According to r2SCAN+U, Ca5Co2Sc2O12 [C2, monoclinic] has a bulk modulus of 116 GPa.

According to r²SCAN, Ac2O2(O2) [C2/m, monoclinic] has a bulk modulus of 114 GPa.

According to r²SCAN, NbIn7S2 [P-3m1, trigonal] has a bulk modulus of 42 GPa.

At the r²SCAN level, cubic CdO2 [Pa-3] shows a bulk modulus of 127 GPa.